Relaxed structures from a DFT study of hexafluorobutadiene adsorbed on hydroxylated monoclinic HfO2(001), with 7.6 bridging OH per nm²

They can include metastable forms and reference structures, such as a clean host or a free molecule. Learned potentials proposed many of the starting structures, and made any amorphous part.

A slab (C4F6H16Hf32O72), relaxed in r2SCAN+rVV10 with the first 36 atoms held:
130
Lattice="10.179 0 0 0 10.3684 0 0 0 32" pbc="T T F"
H 3.292 1.962 5
H 8.381 1.962 5.001
H 3.289 7.146 5
H 8.379 7.145 5
O 3.831 1.323 5.473
O 8.92 1.323 5.473
O 3.829 6.508 5.472
O 8.919 6.507 5.472
H 0.565 0.193 5.641
H 5.654 0.192 5.641
H 0.564 5.377 5.64
H 5.653 5.374 5.643
O 4.339 3.885 5.775
O 9.429 3.885 5.775
O 4.34 9.069 5.774
O 9.429 9.069 5.774
O 1.188 0.791 6.1
O 6.277 0.791 6.099
O 1.187 5.975 6.099
O 6.276 5.973 6.1
Hf 2.993 4.966 6.691
Hf 8.083 4.966 6.691
Hf 2.994 10.15 6.691
Hf 8.083 10.15 6.691
Hf 5.069 2.405 6.925
Hf 10.159 2.406 6.925
Hf 5.069 7.59 6.924
Hf 10.158 7.59 6.924
O 1.733 3.438 7.218
O 6.823 3.437 7.218
O 1.733 8.621 7.218
O 6.823 8.621 7.218
O 3.591 1.225 8.029
O 8.681 1.225 8.029
O 3.591 6.409 8.028
O 8.681 6.409 8.028
O 4.033 3.885 8.309
O 9.126 3.886 8.296
O 4.039 9.074 8.311
O 9.119 9.073 8.318
O 5.911 1.634 8.83
O 0.805 1.65 8.849
O 0.814 6.835 8.835
O 5.907 6.824 8.826
Hf 2.465 2.767 9.201
Hf 7.558 2.769 9.197
Hf 2.464 7.959 9.2
Hf 7.548 7.961 9.207
Hf 4.691 5.405 9.648
Hf 9.794 5.394 9.641
Hf 4.705 0.219 9.66
Hf 9.786 0.212 9.669
O 6.372 4.244 9.94
O 1.308 4.265 9.93
O 1.304 9.459 9.929
O 6.386 9.442 9.97
O 3.134 1.325 10.602
O 8.204 1.325 10.639
O 3.121 6.508 10.594
O 8.221 6.506 10.587
O 8.715 3.821 10.825
O 3.622 3.836 10.878
O 3.628 9.023 10.869
O 8.703 9.019 10.891
O 5.468 0.932 11.539
O 0.346 6.057 11.53
O 5.463 6.119 11.496
O 0.345 0.876 11.554
Hf 2.046 4.937 11.812
Hf 7.158 4.976 11.769
Hf 2.058 10.128 11.814
Hf 7.149 10.139 11.848
Hf 4.275 2.397 12.285
Hf 9.358 2.395 12.28
Hf 4.291 7.581 12.266
Hf 9.389 7.566 12.284
O 0.854 3.471 12.597
O 0.892 8.649 12.569
O 5.956 8.707 12.636
O 5.898 3.595 12.661
O 2.703 1.277 13.168
O 2.708 6.461 13.155
O 7.778 6.473 13.166
O 7.76 1.282 13.309
O 8.269 3.969 13.306
O 3.142 3.94 13.438
O 3.183 9.132 13.428
O 8.307 9.155 13.462
O 5.002 6.908 14.231
O 10.088 6.947 14.247
O 4.989 1.755 14.276
O 10.056 1.76 14.281
Hf 1.664 2.753 14.545
Hf 6.736 2.905 14.481
Hf 1.677 7.914 14.504
Hf 6.774 7.904 14.527
Hf 3.739 0.209 14.789
Hf 8.874 0.189 14.837
Hf 8.801 5.329 14.797
Hf 3.721 5.392 14.785
O 0.502 9.595 15.197
O 0.488 4.408 15.304
O 5.496 4.426 15.386
O 5.515 9.475 15.354
O 2.367 1.267 15.703
H 1.101 5.035 15.743
O 2.385 6.468 15.715
O 7.496 6.496 15.731
H 1.104 10.207 15.68
O 7.958 3.809 15.757
H 6.158 5.002 15.82
O 7.296 1.263 15.911
O 2.893 3.827 15.988
O 2.866 9.027 15.987
O 7.992 9.04 15.992
H 6.048 9.864 16.061
H 3.446 3.209 16.471
H 3.397 8.377 16.453
H 8.428 8.403 16.562
F 9.563 0.836 17.043
H 8.969 2.783 17.129
C 7.327 1.46 17.24
F 6.432 2.41 17.614
C 8.733 1.863 17.675
F 6.921 0.315 17.877
C 9.105 1.96 19.084
F 0.183 2.418 19.257
F 7.151 1.356 20.242
C 8.388 1.762 20.191
F 8.871 2.004 21.383

A slab (C4F6H16Hf32O72), relaxed in r2SCAN+rVV10 with the first 36 atoms held:
130
Lattice="10.179 0 0 0 10.3684 0 0 0 32" pbc="T T F"
H 3.292 1.962 5
H 8.381 1.962 5.001
H 3.289 7.146 5
H 8.379 7.145 5
O 3.831 1.323 5.473
O 8.92 1.323 5.473
O 3.829 6.508 5.472
O 8.919 6.507 5.472
H 0.565 0.193 5.641
H 5.654 0.192 5.641
H 0.564 5.377 5.64
H 5.653 5.374 5.643
O 4.339 3.885 5.775
O 9.429 3.885 5.775
O 4.34 9.069 5.774
O 9.429 9.069 5.774
O 1.188 0.791 6.1
O 6.277 0.791 6.099
O 1.187 5.975 6.099
O 6.276 5.973 6.1
Hf 2.993 4.966 6.691
Hf 8.083 4.966 6.691
Hf 2.994 10.15 6.691
Hf 8.083 10.15 6.691
Hf 5.069 2.405 6.925
Hf 10.159 2.406 6.925
Hf 5.069 7.59 6.924
Hf 10.158 7.59 6.924
O 1.733 3.438 7.218
O 6.823 3.437 7.218
O 1.733 8.621 7.218
O 6.823 8.621 7.218
O 3.591 1.225 8.029
O 8.681 1.225 8.029
O 3.591 6.409 8.028
O 8.681 6.409 8.028
O 4.035 3.887 8.312
O 9.123 3.887 8.314
O 4.034 9.072 8.311
O 9.123 9.072 8.311
O 0.815 1.643 8.835
O 5.904 1.643 8.835
O 0.814 6.827 8.834
O 5.904 6.827 8.835
Hf 2.464 2.77 9.203
Hf 7.551 2.772 9.204
Hf 2.462 7.955 9.201
Hf 7.552 7.956 9.203
Hf 4.699 0.217 9.656
Hf 9.788 0.218 9.655
Hf 4.702 5.401 9.656
Hf 9.789 5.402 9.655
O 1.299 4.259 9.943
O 1.296 9.442 9.946
O 6.386 9.442 9.947
O 6.389 4.258 9.951
O 3.129 1.326 10.597
O 8.218 1.328 10.599
O 3.131 6.51 10.595
O 8.219 6.51 10.597
O 3.625 3.837 10.877
O 8.713 3.839 10.883
O 3.62 9.024 10.875
O 8.71 9.023 10.875
O 0.359 0.902 11.535
O 5.452 0.904 11.534
O 0.363 6.086 11.531
O 5.451 6.085 11.538
Hf 2.054 4.944 11.816
Hf 7.149 4.949 11.829
Hf 2.054 10.133 11.818
Hf 7.146 10.133 11.82
Hf 4.293 2.4 12.274
Hf 9.376 2.4 12.276
Hf 4.283 7.583 12.268
Hf 9.375 7.58 12.271
O 0.87 3.493 12.615
O 5.959 3.503 12.631
O 0.859 8.692 12.625
O 5.944 8.695 12.623
O 2.718 1.278 13.17
O 7.801 1.284 13.176
O 2.705 6.463 13.166
O 7.802 6.47 13.172
O 3.175 3.944 13.437
O 3.168 9.129 13.438
O 8.259 9.135 13.434
O 8.271 3.958 13.456
O 10.093 1.75 14.271
O 5.002 1.758 14.28
O 10.083 6.943 14.258
O 4.98 6.952 14.267
Hf 1.677 2.751 14.537
Hf 1.672 7.939 14.535
Hf 6.758 7.944 14.537
Hf 6.777 2.76 14.553
Hf 3.748 0.21 14.79
Hf 8.837 0.207 14.793
Hf 3.749 5.394 14.781
Hf 8.832 5.411 14.822
O 0.501 4.395 15.302
O 5.57 4.4 15.33
O 0.488 9.578 15.335
O 5.568 9.58 15.347
O 2.398 1.282 15.718
O 7.484 1.279 15.722
H 1.122 5.044 15.699
H 6.193 5.041 15.742
O 2.375 6.449 15.71
O 7.407 6.45 15.694
H 1.106 10.188 15.787
H 6.192 10.193 15.788
O 2.943 3.831 16
O 8.018 3.843 16.004
O 2.922 9.011 15.998
O 8.02 9.009 15.985
H 3.531 3.164 16.365
H 3.504 8.369 16.413
H 8.535 3.234 16.537
H 8.557 8.376 16.469
F 9.767 6.561 17.137
C 0.468 6.39 18.179
C 0.896 5.051 18.428
F 0.486 8.701 18.438
F 10.107 4.109 18.512
F 3.192 5.458 18.477
C 2.163 4.657 18.564
C 0.843 7.499 18.81
F 2.51 3.434 18.864
F 1.632 7.514 19.854

A slab (C4F6H16Hf32O72), relaxed in r2SCAN+rVV10 with the first 36 atoms held:
130
Lattice="10.179 0 0 0 10.3684 0 0 0 32" pbc="T T F"
H 3.292 1.962 5
H 8.381 1.962 5.001
H 3.289 7.146 5
H 8.379 7.145 5
O 3.831 1.323 5.473
O 8.92 1.323 5.473
O 3.829 6.508 5.472
O 8.919 6.507 5.472
H 0.565 0.193 5.641
H 5.654 0.192 5.641
H 0.564 5.377 5.64
H 5.653 5.374 5.643
O 4.339 3.885 5.775
O 9.429 3.885 5.775
O 4.34 9.069 5.774
O 9.429 9.069 5.774
O 1.188 0.791 6.1
O 6.277 0.791 6.099
O 1.187 5.975 6.099
O 6.276 5.973 6.1
Hf 2.993 4.966 6.691
Hf 8.083 4.966 6.691
Hf 2.994 10.15 6.691
Hf 8.083 10.15 6.691
Hf 5.069 2.405 6.925
Hf 10.159 2.406 6.925
Hf 5.069 7.59 6.924
Hf 10.158 7.59 6.924
O 1.733 3.438 7.218
O 6.823 3.437 7.218
O 1.733 8.621 7.218
O 6.823 8.621 7.218
O 3.591 1.225 8.029
O 8.681 1.225 8.029
O 3.591 6.409 8.028
O 8.681 6.409 8.028
O 4.034 3.887 8.312
O 9.123 3.887 8.312
O 4.033 9.071 8.314
O 9.125 9.072 8.312
O 0.815 1.643 8.835
O 5.903 1.644 8.835
O 0.814 6.827 8.834
O 5.904 6.828 8.836
Hf 2.463 2.772 9.203
Hf 7.552 2.771 9.201
Hf 2.461 7.956 9.204
Hf 7.553 7.955 9.202
Hf 4.699 0.218 9.656
Hf 9.792 0.216 9.656
Hf 4.699 5.402 9.655
Hf 9.788 5.402 9.655
O 1.296 4.258 9.947
O 6.385 4.257 9.947
O 6.39 9.447 9.941
O 1.299 9.442 9.952
O 3.129 1.327 10.597
O 8.22 1.326 10.597
O 3.128 6.513 10.598
O 8.219 6.511 10.596
O 3.621 3.839 10.875
O 8.709 3.839 10.875
O 3.623 9.024 10.884
O 8.716 9.022 10.876
O 0.363 0.902 11.537
O 5.45 0.9 11.536
O 0.363 6.09 11.533
O 5.446 6.083 11.535
Hf 7.143 4.948 11.819
Hf 2.055 4.95 11.819
Hf 2.061 10.136 11.829
Hf 7.143 10.128 11.817
Hf 4.287 2.4 12.272
Hf 9.369 2.397 12.269
Hf 4.285 7.583 12.275
Hf 9.385 7.587 12.272
O 0.85 3.512 12.623
O 5.948 3.509 12.63
O 0.871 8.69 12.633
O 5.963 8.668 12.604
O 2.716 1.287 13.17
O 7.789 1.278 13.169
O 2.709 6.469 13.176
O 7.812 6.462 13.168
O 8.257 3.945 13.438
O 3.166 3.952 13.432
O 8.267 9.129 13.435
O 3.184 9.142 13.463
O 4.986 1.772 14.276
O 10.067 1.764 14.261
O 5.004 6.933 14.269
O 10.095 6.945 14.28
Hf 1.661 2.761 14.532
Hf 6.764 2.756 14.546
Hf 6.774 7.93 14.525
Hf 1.683 7.952 14.555
Hf 3.741 0.236 14.822
Hf 8.831 0.211 14.787
Hf 3.748 5.391 14.791
Hf 8.842 5.392 14.789
O 0.485 4.401 15.346
O 5.572 4.397 15.344
O 0.479 9.586 15.339
O 5.592 9.572 15.275
O 2.293 1.255 15.685
O 7.468 1.271 15.715
O 2.411 6.479 15.725
O 7.493 6.467 15.715
H 1.102 10.246 15.724
H 6.2 10.212 15.703
H 1.108 5.006 15.797
H 6.196 5.008 15.789
O 2.926 3.82 15.982
O 8.013 3.835 15.99
O 2.941 9.036 16.032
O 8.016 9.015 15.997
H 3.517 8.359 16.4
H 8.606 8.367 16.39
H 3.465 3.192 16.469
H 8.535 3.198 16.483
F 4.653 1.1 17.165
F 5.482 7.844 17.903
C 4.724 0.221 18.23
C 6.31 8.739 18.393
F 2.425 0.466 18.541
C 6.006 10.029 18.532
F 7.445 8.209 18.751
C 3.58 10.336 18.864
F 6.964 0.49 18.996
F 3.5 9.534 19.896

A slab (C4F6H16Hf32O72), relaxed in r2SCAN+rVV10 with the first 36 atoms held:
130
Lattice="10.179 0 0 0 10.3684 0 0 0 32" pbc="T T F"
H 3.292 1.962 5
H 8.381 1.962 5.001
H 3.289 7.146 5
H 8.379 7.145 5
O 3.831 1.323 5.473
O 8.92 1.323 5.473
O 3.829 6.508 5.472
O 8.919 6.507 5.472
H 0.565 0.193 5.641
H 5.654 0.192 5.641
H 0.564 5.377 5.64
H 5.653 5.374 5.643
O 4.339 3.885 5.775
O 9.429 3.885 5.775
O 4.34 9.069 5.774
O 9.429 9.069 5.774
O 1.188 0.791 6.1
O 6.277 0.791 6.099
O 1.187 5.975 6.099
O 6.276 5.973 6.1
Hf 2.993 4.966 6.691
Hf 8.083 4.966 6.691
Hf 2.994 10.15 6.691
Hf 8.083 10.15 6.691
Hf 5.069 2.405 6.925
Hf 10.159 2.406 6.925
Hf 5.069 7.59 6.924
Hf 10.158 7.59 6.924
O 1.733 3.438 7.218
O 6.823 3.437 7.218
O 1.733 8.621 7.218
O 6.823 8.621 7.218
O 3.591 1.225 8.029
O 8.681 1.225 8.029
O 3.591 6.409 8.028
O 8.681 6.409 8.028
O 4.034 3.885 8.308
O 9.123 3.884 8.307
O 4.039 9.072 8.31
O 9.12 9.074 8.316
O 0.809 1.646 8.841
O 5.911 1.636 8.833
O 0.816 6.83 8.832
O 5.905 6.826 8.825
Hf 2.463 2.769 9.197
Hf 7.558 2.767 9.205
Hf 2.463 7.959 9.2
Hf 7.546 7.963 9.204
Hf 4.694 5.404 9.646
Hf 9.792 5.399 9.646
Hf 4.712 0.213 9.66
Hf 9.784 0.218 9.667
O 1.3 4.259 9.935
O 6.383 4.251 9.936
O 1.297 9.452 9.934
O 6.391 9.442 9.971
O 3.135 1.327 10.597
O 8.206 1.326 10.641
O 3.127 6.509 10.592
O 8.219 6.511 10.583
O 3.617 3.839 10.871
O 8.713 3.825 10.863
O 3.624 9.023 10.868
O 8.708 9.032 10.884
O 0.354 0.894 11.546
O 5.462 0.915 11.54
O 0.353 6.078 11.523
O 5.467 6.104 11.496
Hf 2.041 4.938 11.814
Hf 7.159 4.967 11.778
Hf 2.057 10.125 11.815
Hf 7.157 10.142 11.866
Hf 4.255 2.385 12.259
Hf 9.367 2.382 12.307
Hf 4.288 7.572 12.261
Hf 9.388 7.599 12.266
O 0.839 3.5 12.62
O 5.915 3.551 12.626
O 0.883 8.672 12.591
O 5.957 8.692 12.626
O 7.811 6.473 13.142
O 2.697 1.267 13.162
O 2.708 6.449 13.153
O 7.762 1.292 13.304
O 3.154 3.928 13.434
O 8.25 3.966 13.388
O 3.184 9.114 13.428
O 8.3 9.141 13.464
O 5.002 1.743 14.232
O 5.012 6.882 14.206
O 10.099 6.937 14.235
O 10.076 1.76 14.29
Hf 6.694 2.844 14.45
Hf 1.699 7.92 14.515
Hf 6.775 7.898 14.5
Hf 1.671 2.767 14.564
Hf 8.857 5.397 14.747
Hf 3.732 0.209 14.787
Hf 3.739 5.384 14.783
Hf 8.907 0.19 14.92
O 0.524 9.552 15.239
O 0.506 4.431 15.322
O 5.564 4.419 15.347
O 5.487 9.456 15.317
H 6.218 5.109 15.64
O 2.467 1.35 15.707
O 7.427 6.365 15.675
O 2.419 6.487 15.712
O 8.07 3.744 15.81
H 1.123 5.036 15.784
O 7.255 1.299 15.879
O 7.965 8.922 15.898
O 2.923 3.865 15.995
O 2.859 9.05 15.999
H 5.992 9.844 16.045
H 1.026 9.967 15.964
H 3.378 3.228 16.549
H 3.377 8.425 16.512
H 7.913 3.73 16.758
H 8.135 8.694 16.819
C 7.537 1.152 17.198
C 8.963 0.633 17.308
F 6.652 0.232 17.72
C 10.069 1.445 17.817
F 1.014 0.68 17.886
F 7.212 2.302 17.888
F 8.948 9.84 18.137
C 0.087 2.71 18.194
F 9.355 3.661 18.301
F 1.281 3.183 18.487

A slab (C4F6H16Hf32O72), relaxed in r2SCAN+rVV10 with the first 36 atoms held:
130
Lattice="10.179 0 0 0 10.3684 0 0 0 32" pbc="T T F"
H 3.292 1.962 5
H 8.381 1.962 5.001
H 3.289 7.146 5
H 8.379 7.145 5
O 3.831 1.323 5.473
O 8.92 1.323 5.473
O 3.829 6.508 5.472
O 8.919 6.507 5.472
H 0.565 0.193 5.641
H 5.654 0.192 5.641
H 0.564 5.377 5.64
H 5.653 5.374 5.643
O 4.339 3.885 5.775
O 9.429 3.885 5.775
O 4.34 9.069 5.774
O 9.429 9.069 5.774
O 1.188 0.791 6.1
O 6.277 0.791 6.099
O 1.187 5.975 6.099
O 6.276 5.973 6.1
Hf 2.993 4.966 6.691
Hf 8.083 4.966 6.691
Hf 2.994 10.15 6.691
Hf 8.083 10.15 6.691
Hf 5.069 2.405 6.925
Hf 10.159 2.406 6.925
Hf 5.069 7.59 6.924
Hf 10.158 7.59 6.924
O 1.733 3.438 7.218
O 6.823 3.437 7.218
O 1.733 8.621 7.218
O 6.823 8.621 7.218
O 3.591 1.225 8.029
O 8.681 1.225 8.029
O 3.591 6.409 8.028
O 8.681 6.409 8.028
O 4.036 3.888 8.312
O 9.124 3.89 8.315
O 4.034 9.068 8.305
O 9.124 9.07 8.305
O 5.904 1.647 8.829
O 0.813 1.652 8.84
O 0.807 6.834 8.847
O 5.904 6.829 8.837
Hf 2.463 2.777 9.206
Hf 7.549 2.778 9.2
Hf 2.463 7.956 9.198
Hf 7.557 7.951 9.202
Hf 4.697 0.215 9.646
Hf 9.792 0.213 9.644
Hf 4.701 5.401 9.654
Hf 9.793 5.398 9.671
O 1.305 4.271 9.943
O 6.4 4.28 9.941
O 6.388 9.436 9.933
O 1.305 9.452 9.931
O 3.126 1.325 10.598
O 8.222 1.326 10.577
O 3.132 6.511 10.596
O 8.208 6.511 10.64
O 3.629 3.84 10.876
O 8.71 3.84 10.881
O 3.619 9.02 10.867
O 8.715 9.012 10.861
O 0.348 0.883 11.539
O 5.458 0.897 11.494
O 5.454 6.092 11.544
O 0.346 6.06 11.561
Hf 2.075 4.95 11.837
Hf 7.137 4.951 11.83
Hf 2.043 10.117 11.818
Hf 7.166 10.16 11.782
Hf 4.285 2.374 12.26
Hf 9.396 2.408 12.261
Hf 4.257 7.574 12.265
Hf 9.362 7.571 12.295
O 6.002 3.44 12.547
O 0.897 3.486 12.601
O 0.854 8.643 12.589
O 5.925 8.741 12.639
O 7.842 1.274 13.133
O 2.69 1.271 13.165
O 2.73 6.46 13.165
O 7.739 6.468 13.303
O 8.298 3.972 13.446
O 3.152 9.118 13.419
O 8.257 9.142 13.396
O 3.202 3.942 13.452
O 5.022 1.649 14.18
O 10.09 1.815 14.279
O 10.041 6.927 14.287
O 4.998 6.98 14.257
Hf 1.707 2.768 14.534
Hf 6.7 2.802 14.524
Hf 1.677 7.891 14.542
Hf 6.698 8.05 14.452
Hf 8.851 0.255 14.739
Hf 3.726 0.187 14.777
Hf 8.854 5.339 14.815
Hf 3.854 5.343 14.86
O 5.529 4.244 15.145
O 0.52 9.619 15.239
O 0.493 4.449 15.258
O 5.567 9.619 15.372
H 1.144 5.138 15.587
O 2.412 1.287 15.717
O 7.486 1.286 15.703
O 2.308 6.389 15.674
H 1.13 10.226 15.704
H 6.207 10.314 15.662
O 8.073 8.976 15.827
O 7.364 6.466 15.926
O 2.893 3.822 16.032
O 8.04 3.861 16.041
O 2.935 8.965 15.965
H 3.412 3.134 16.456
H 8.575 3.178 16.456
H 3.439 8.354 16.508
H 7.865 8.983 16.764
H 6.096 4.523 17.048
F 4.776 6.069 17.009
C 7.094 6.398 17.233
C 5.949 5.451 17.596
F 6.76 7.651 17.717
F 8.208 6.023 17.927
F 5.504 2.905 18.799
C 5.72 5.22 19.017
C 5.519 4.002 19.52
F 5.693 6.266 19.857
F 5.318 3.758 20.786

A slab (C4F6H16Hf32O72), relaxed in r2SCAN+rVV10 with the first 36 atoms held:
130
Lattice="10.179 0 0 0 10.3684 0 0 0 32" pbc="T T F"
H 3.292 1.962 5
H 8.381 1.962 5.001
H 3.289 7.146 5
H 8.379 7.145 5
O 3.831 1.323 5.473
O 8.92 1.323 5.473
O 3.829 6.508 5.472
O 8.919 6.507 5.472
H 0.565 0.193 5.641
H 5.654 0.192 5.641
H 0.564 5.377 5.64
H 5.653 5.374 5.643
O 4.339 3.885 5.775
O 9.429 3.885 5.775
O 4.34 9.069 5.774
O 9.429 9.069 5.774
O 1.188 0.791 6.1
O 6.277 0.791 6.099
O 1.187 5.975 6.099
O 6.276 5.973 6.1
Hf 2.993 4.966 6.691
Hf 8.083 4.966 6.691
Hf 2.994 10.15 6.691
Hf 8.083 10.15 6.691
Hf 5.069 2.405 6.925
Hf 10.159 2.406 6.925
Hf 5.069 7.59 6.924
Hf 10.158 7.59 6.924
O 1.733 3.438 7.218
O 6.823 3.437 7.218
O 1.733 8.621 7.218
O 6.823 8.621 7.218
O 3.591 1.225 8.029
O 8.681 1.225 8.029
O 3.591 6.409 8.028
O 8.681 6.409 8.028
O 4.036 3.889 8.312
O 9.124 3.89 8.316
O 4.034 9.068 8.305
O 9.124 9.07 8.305
O 5.903 1.647 8.829
O 0.813 1.652 8.84
O 0.807 6.834 8.847
O 5.904 6.83 8.838
Hf 2.463 2.777 9.206
Hf 7.548 2.778 9.2
Hf 2.463 7.956 9.198
Hf 7.557 7.951 9.202
Hf 4.697 0.215 9.646
Hf 9.792 0.213 9.644
Hf 4.701 5.401 9.654
Hf 9.793 5.398 9.671
O 1.305 4.272 9.942
O 6.4 4.282 9.941
O 6.387 9.437 9.932
O 1.305 9.453 9.931
O 3.125 1.325 10.598
O 8.222 1.327 10.577
O 3.132 6.512 10.596
O 8.207 6.512 10.641
O 3.629 3.841 10.875
O 8.709 3.841 10.881
O 3.618 9.021 10.867
O 8.715 9.012 10.861
O 0.347 0.883 11.539
O 5.457 0.897 11.494
O 5.453 6.092 11.546
O 0.345 6.06 11.562
Hf 2.074 4.951 11.837
Hf 7.136 4.952 11.831
Hf 2.042 10.118 11.818
Hf 7.166 10.161 11.781
Hf 4.285 2.375 12.26
Hf 9.396 2.409 12.26
Hf 4.255 7.575 12.266
Hf 9.361 7.572 12.296
O 6.003 3.438 12.544
O 0.897 3.485 12.599
O 0.853 8.644 12.588
O 5.924 8.742 12.639
O 7.841 1.275 13.132
O 2.69 1.273 13.165
O 2.728 6.46 13.166
O 7.736 6.47 13.306
O 8.298 3.973 13.447
O 3.151 9.12 13.42
O 8.256 9.142 13.395
O 3.201 3.944 13.45
O 5.021 1.651 14.18
O 10.089 1.816 14.278
O 10.038 6.93 14.289
O 4.995 6.984 14.259
Hf 1.707 2.768 14.533
Hf 6.7 2.803 14.523
Hf 1.675 7.893 14.542
Hf 6.694 8.052 14.452
Hf 8.851 0.256 14.737
Hf 3.724 0.19 14.778
Hf 8.85 5.341 14.816
Hf 3.853 5.343 14.86
O 5.533 4.249 15.138
O 0.519 9.621 15.239
O 0.49 4.45 15.253
O 5.567 9.623 15.371
H 1.141 5.138 15.585
O 2.405 1.284 15.716
O 7.486 1.286 15.703
O 2.31 6.394 15.675
H 1.13 10.233 15.699
H 6.207 10.32 15.658
O 8.075 8.975 15.826
O 7.349 6.463 15.93
O 2.887 3.824 16.024
O 8.042 3.864 16.046
O 2.935 8.968 15.966
H 3.385 3.159 16.506
H 8.579 3.18 16.456
H 3.444 8.35 16.497
H 7.861 8.996 16.762
H 6.102 4.535 17.042
F 4.765 6.047 17.012
C 7.083 6.413 17.237
C 5.951 5.455 17.605
F 6.713 7.671 17.688
F 8.206 6.078 17.934
C 5.667 5.155 19.009
F 4.913 4.042 19.159
C 6.028 5.775 20.132
F 6.749 6.861 20.205
F 5.706 5.326 21.319
